r2SCAN meta-GGA predicts that Ca6EuO(PO4)4 in R-3m has a theoretical smallest valence-to-conduction band separation at the same k-point of 1.60 eV.